Computed values

Q: What does r2SCAN give for BiMnSe2Br [Pnma]?
A: The site-averaged Mn spin moment (incl. induced contributions) is 4.94 Bohr magnetons.

Q: What does r2SCAN give for TiCrGe [#139] (remark: With all its spins parallel, the crystal lies 281 meV per spin above this order in r2SCAN, which is far less than in the model. So its spins don't follow the model, and none of these values can be relied on)?
A: The site-averaged Cr spin moment (incl. induced contributions) is 2.7 Bohr magnetons.

Task: estimate the r2SCAN result for LuNi₂O₄ [#227].
Answer: site-averaged Ni spin moment (incl. induced contributions) 1.49 Bohr magnetons

Q: What does r2SCAN give for Li₂CeNiO₄ [#119]?
A: The site-averaged Ni spin moment (incl. induced contributions) is 1.86 Bohr magnetons.

Task: estimate the r²SCAN+U result for RbBa2V2F11 [I4/mmm].
Answer: site-averaged V spin moment (incl. induced contributions) 2 Bohr magnetons

Q: What does r2SCAN give for Ba2Fe4AsP3 [Amm2]?
A: The site-averaged Fe spin moment (incl. induced contributions) is 2.8 Bohr magnetons.

Task: estimate the r²SCAN+U result for CaGa2MoO6 [C2/c].
Answer: site-averaged Mo spin moment (incl. induced contributions) 2 Bohr magnetons

Q: What does r²SCAN+U give for NaLaNiWO6 [P21/m]?
A: The site-averaged Ni spin moment (incl. induced contributions) is 2 Bohr magnetons.

Task: estimate the r2SCAN result for Li₄CrNbTe₂O₁₂ [#1].
Answer: site-averaged Cr spin moment (incl. induced contributions) 3 Bohr magnetons

Q: What does r2SCAN give for LiY₂IrO₆ [#14]?
A: The site-averaged Ir spin moment (incl. induced contributions) is 2 Bohr magnetons.

Task: estimate the r²SCAN+U result for Eu2Pt2In [C2/c].
Answer: site-averaged Eu spin moment (incl. induced contributions) 7.11 Bohr magnetons

Q: What does r2SCAN give for ScV₂Ru₃ [#123]?
A: The site-averaged V spin moment (incl. induced contributions) is 0.34 Bohr magnetons.